When the gas-phase reaction Si5H12 + H2O → Si(SiH3)3(OH) + SiH4 is calculated with ωB97M-V//PBE0-D3(BJ) (remark: not checked against measurements; the barrier from the reactants' complex may be much higher), the enthalpy of activation at 298 K (one step, relative to separated reactants) is 174.4 kJ mol⁻¹, the ΔG‡ (298 K, 1 bar), one step, relative to separated reactants is 215 kJ mol⁻¹, the ΔG‡ (500 K, 1 bar), one step, relative to separated reactants is 240 kJ mol⁻¹ and the ΔG‡ (700 K, 1 bar), one step, relative to separated reactants is 264 kJ mol⁻¹. When a C atom (in C4H10Ga; bonded to 3 H and C; one of 2 alike) of the adsorbed product of the step N-H* + GaEt3 → N-GaEt2* + C2H6 on β-Si3N4(0001) with 6.0 NH2 and 6.0 NH per nm² (coverage 0.67 per nm²) is calculated with PBEsol ΔSCF on r²SCAN+rVV10 geometries (remark: its lab check passed, but had no case like this; the product may have lower forms), the C 1s core ionization energy (relative to the vacuum level of the surface with no adsorbate, calibrated using one experimental peak) is 288.66 eV. As measured, TiH2 (I4/mmm) has a formation enthalpy of -144.3 kJ/mol (298.15 K). When ε-TiH<sub>2</sub> (I4/mmm) is calculated with r²SCAN+rVV10//rev-vdW-DF2 (remark: not checked against measurements), the ΔH<sub>f</sub> is -0.58 eV/atom. We ran LAK on r²SCAN geometries on a hydroxyl's H at interstitial H (charge -1; with two electrons trapped on metals) in amorphous multicomponent oxide with In, Ga and Zn cations in a mole ratio of 1:1:4 (remark: such values missed their lab check, which had only other elements; a learned potential made the glass; most sites may ionize in a larger cell; some sites aren't minima in HSE06; some sites include a lasting rearrangement of the glass; most sites are probably less stable than at charge +1) and found that its mean abs(C_Q) for ²H over 16 sites is 0.241 MHz, its min. absolute ²H QCC (C_Q, 16 sites) is 0.151 MHz, its magnitude of the ²H NQCC C_Q, highest of 16 sites is 0.295 MHz and its 1σ scatter of absolute ²H C_Q values over 16 sites is 0.047 MHz. We ran detailed balance with unit sticking on rev-vdW-DF2 on adsorbed CH<sub>2</sub>CHCHCH<sub>2</sub> on Ru(10-15) (remark: this method missed its lab check on binding energies) and found that its log10 of the desorption rate constant in s⁻¹ at 200 °C is -15.5, its log10 of the desorption rate constant in s⁻¹ at 300 °C is -9.7 and its log10 of the desorption rate constant in s⁻¹ at 400 °C is -5.7. We ran transition-state theory on r²SCAN+rVV10 on the reaction O-H* + AlMe2(OiPr) → O-AlMe(OiPr)* + CH4 (AlMe2(OiPr) = isopropoxodimethylaluminium) at a full inhibitor layer of bis(dimethylamino)dimethylsilane (bound by SiMe2(NMe2)2 + H* → SiC4H12N* + C2H7N; 1.8 per nm²), less one molecule per cell, on amorphous Al2O3 with 7.2 OH per nm² (1.11 nm² cell, gas at 10 Pa) (remark: not checked against measurements; one patch of a glass that a learned potential made; the slab has a lower form; with estimated vibrations) and found that its Arrhenius activation energy referenced to the adsorbed state at 250 °C is 0.54 eV, its log10 of the prefactor of the reaction from the adsorbed state in s⁻¹ at 250 °C is 13.9, its log10(k/s⁻¹) from the adsorbed state at 250 °C is 8.8, its log10 of the reverse rate constant in s⁻¹ at 250 °C is -0.7 and its log10 of the reaction probability at 250 °C is 0.0. We ran PBE0-D3(BJ) on the gas-phase reaction SiMe3(NiPr2) → SiHMe3 + iPrN=CMe2 and found that its absolute wavenumber of the transition state's imaginary normal mode is 512 cm⁻¹, its d(C-H) of the breaking bond in the transition state is 2.004 Å, its d(Si-N) of the breaking bond in the transition state is 1.942 Å and its transition-state Si-H bond length (bond being formed) is 1.681 Å. We ran r²SCAN+rVV10//rev-vdW-DF2 on adsorbed CHCHCHCHCHO on Mo(110) (remark: the same calculation in rev-vdW-DF2 missed its lab check) and found that its formation energy (gas-phase references: CH<sub>4</sub>, H<sub>2</sub>O, H<sub>2</sub>) is 3.30 eV. We ran transition-state theory with Eckart tunneling on PBE0-D3(BJ)//ωB97X-D3(BJ) (ωB97X-V for some structures) on the vapor-phase conversion of MoF<sub>6</sub> and TiCl<sub>4</sub> into MoClF<sub>5</sub> and TiCl<sub>3</sub>F by exchange of ligands (remark: not checked against measurements) and found that its log10 k at 100 °C (high-pressure limit, k in cm³ molecule⁻¹ s⁻¹) is -21.9, its log10 k at 200 °C (high-pressure limit, k in cm³ molecule⁻¹ s⁻¹) is -20.4, its log10 k at 300 °C (high-pressure limit, k in cm³ molecule⁻¹ s⁻¹) is -19.4 and its log10 k at 400 °C (high-pressure limit, k in cm³ molecule⁻¹ s⁻¹) is -18.6. When a C atom (in C3H9HfO3; bonded to 3 H and O; one of 3 alike) of the adsorbed product of the step O-H* + Hf(OMe)4 → O-Hf(OMe)3* + MeOH on hydroxylated monoclinic HfO2(-111), with 2.3 terminal OH and 2.3 bridging OH per nm² (coverage 0.76 per nm²) is calculated with PBEsol ΔSCF on r²SCAN+rVV10 geometries (remark: its lab check passed, but had no case like this; the product may have lower forms), the C 1s core ionization energy (relative to the vacuum level of the surface with no adsorbate, calibrated using one experimental peak) is 291.91 eV. We ran HSE06 ΔSCF on r²SCAN geometries on an In atom (with a share of the trapped electrons; neighbours O at 2.11, 2.18, 2.49 and 2.52 Å; nearest metal Ga at 2.72 Å; 3.25 Å from the defect) at interstitial H (charge -1; as a hydroxyl; nearest metals Ga at 2.6 Å, Zn at 2.6 Å, Zn at 2.7 Å, In at 3.0 Å and Ga at 3.2 Å) in amorphous InGaZnO4 (remark: not checked against measurements; a learned potential made the glass; it may ionize in a larger cell; metals trap two of the electrons, and in HSE06 such forms are almost never as stable as charge +1; includes a lasting rearrangement of the glass; without the cell's charged background, about 0.2 eV higher per unit of positive charge) and found that its ΔE<sub>B</sub>(In 3d) with respect to the pristine-film In average is -0.84 eV. We ran r2SCAN meta-GGA on SiGe (F-43m) with N replacing 1.56% of the Si atoms (3.7×10²⁰ cm⁻³) (ordered alloy, periodically repeated neutral dopants, lattice constants fixed at the undoped r2SCAN values, no SOC) (remark: not checked against measurements) and found that its calculated change in the gap between the host-like VBM and CBM on doping is 0.052 eV. We ran binary-encounter-Bethe (BEB) theory on Hartree-Fock orbitals with an ωB97M-V threshold on gaseous MoCl3(NEt2) (name: trichloro(diethylamido)molybdenum) (remark: not checked against measurements; Hartree-Fock's electronic state may differ from DFT's) and found that its total ionization cross section at an incident electron energy of 8 eV is 0.00516 Å², its total ionization cross section at an incident electron energy of 10 eV is 0.200 Å², its total ionization cross section at an incident electron energy of 12 eV is 0.533 Å², its total ionization cross section at an incident electron energy of 15 eV is 2.65 Å², its total ionization cross section at an incident electron energy of 20 eV is 8.28 Å² and its total ionization cross section at an incident electron energy of 30 eV is 16.5 Å². When Si-H bond cleavage in Si(GeH<sub>3</sub>)<sub>2</sub>(OH)-H (SiGe cluster model) by aqueous OH⁻ (plus 3 explicit H2O, etchant conc. 1 M, proceeding associatively) is calculated with ωB97M-V/SMD//B3LYP-D4 (remark: this method missed its lab check; in ωB97M-V/SMD it lies below a neighboring minimum, so is no barrier from that side), the ΔG(TS3, H transfer) vs. separated reactants at 25 °C is 22.7 kJ mol⁻¹. When an O atom (bonded to 4 In; 2.80 Å from the defect) at interstitial H (charge -1; as H on metal; nearest metals In at 1.8 Å, In at 2.2 Å, In at 2.5 Å, In at 3.0 Å and In at 3.1 Å) in amorphous In-Ga oxide (In:Ga = 3:1) is calculated with r2SCAN meta-GGA (remark: such values missed their lab check; a learned potential made the glass; usually not the lowest form at this charge), the ¹⁷O quadrupole coupling constant (C_Q) is 4.45 MHz and the asymmetry parameter η of the electric field gradient tensor is 0.50. When a Ga atom (bonded to 5 O at 1.86 to 2.13 Å) in amorphous multicomponent oxide with In, Ga and Zn cations in a mole ratio of 4:2:3 (no defects, quench #6) is calculated with r2SCAN meta-GGA (remark: such values missed their lab check; a learned potential made the glass), the C_Q(⁷¹Ga) is -18.5 MHz and the asymmetry parameter η of the electric field gradient tensor is 0.33.